First-principles data

compound; symmetry; system; functional; remark; result
Ni3P; -; (001) thin film, about 10 Å thick, with Pt for the outermost Ni; HISS; -; density of states N(E) averaged over approximately E_F ± 0.2 eV 0.293 states/eV per atom
rhombohedral Ag5Cu3; R3m; (11-20) face, 4.2 Å film; PBEsol; -; density of states N(E) averaged over approximately E_F ± 0.2 eV 0.315 states/eV per atom
trigonal Rh2Pt; P-3m1; (0001) face, 13.2 Å film; r²SCAN; -; density of states N(E) averaged over approximately E_F ± 0.2 eV 1.668 states/eV per atom
tetragonal Mg5Y; P4/mmm; -; LDA; doubtful; density of states N(E) averaged over approximately E_F ± 0.2 eV 0.557 states/eV per atom
rhombohedral Ag4In; R-3m; -; mBEEF; doubtful; density of states N(E) averaged over approximately E_F ± 0.2 eV 0.318 states/eV per atom
V4ZnC2S; P-6m2; (11-20) surface, 7.5 Å film; r2SCAN+D3(BJ)-ATM; -; density of states N(E) averaged over approximately E_F ± 0.2 eV 0.730 states/eV per atom
tetragonal Nb4CrN5; I4/m; (001) face, 8.6 Å film; r²SCAN; -; "density of states N(E) averaged over approximately E_F ± 0.2 eV 0.324 states/eV per atom; spin polarization near E_F 3.91 %; largest on-site spin moment 3.177 μB"
rhombohedral Li2BaMg2Si2; R-3m; (10-10) face, 5.2 Å film; r²SCAN; -; density of states N(E) averaged over approximately E_F ± 0.2 eV 0.353 states/eV per atom
monoclinic Fe3Ni7; C2/m; (100) face, 12.4 Å film; r²SCAN; -; "density of states N(E) averaged over approximately E_F ± 0.2 eV 0.693 states/eV per atom; spin polarization near E_F -54.24 %; largest on-site spin moment 3.362 μB"
tetragonal PtB; I4/mmm; -; LDA; -; density of states N(E) averaged over approximately E_F ± 0.2 eV 0.096 states/eV per atom
hexagonal Y3CBi; P63/mmc; (10-10) face, 5.8 Å film; HSEsol; -; density of states N(E) averaged over approximately E_F ± 0.2 eV 0.408 states/eV per atom
hexagonal Zr3Mn3Ge2Si; P-62m; -; HSEsol; -; "density of states N(E) averaged over approximately E_F ± 0.2 eV 0.267 states/eV per atom; spin polarization near E_F 6.79 %; largest on-site spin moment 3.579 μB"